According to GGA-PBEsol, Rb₂PbCd₂Se₄ (C2/m, No. 12) (remark: without LO-TO splitting) has a highest phonon wavenumber at q = 0 (without LO–TO splitting) of 199 cm^-1.
According to MACE-MPA-0+D3(BJ) (machine-learned potential), SrAgAsO₄ (Cmcm, No. 63) (fixed CaAgAsO₄ cell) (remark: without LO-TO splitting) has a highest phonon wavenumber at q = 0 (without LO–TO splitting) of 847 cm^-1.
According to PET-OMat-S (machine-learned potential), La₆SbPSe₄ (C2/m, No. 12) (remark: without LO-TO splitting) has a highest phonon wavenumber at q = 0 (without LO–TO splitting) of 232 cm^-1.
According to GGA-PBEsol, Zr₂VC₂N (P-3m1, No. 164) (remark: without LO-TO splitting) has a highest phonon wavenumber at q = 0 (without LO–TO splitting) of 656 cm^-1.
According to HSE, BaAgAl (P4/nmm, No. 129) (remark: without LO-TO splitting) has a highest phonon wavenumber at q = 0 (without LO–TO splitting) of 208 cm^-1.
According to GGA-PBEsol, Ba₂Al₄Si₃As (P-4m2, No. 115) (remark: without LO-TO splitting) has a highest phonon wavenumber at q = 0 (without LO–TO splitting) of 336 cm^-1.
According to GGA-PBEsol, AlBAs₂ (R3m, No. 160) (-2% [1-100] uniaxial strain) (remark: doubtful: the smearing may have much effect on the result; without LO-TO splitting) has a highest phonon wavenumber at q = 0 (without LO–TO splitting) of 631 cm^-1.
At the GGA-PBEsol level, GaIn₄As₃P₂ (R3m, No. 160) (P = 1 GPa) (remark: without LO-TO splitting) shows a highest phonon wavenumber at q = 0 (without LO–TO splitting) of 325 cm^-1.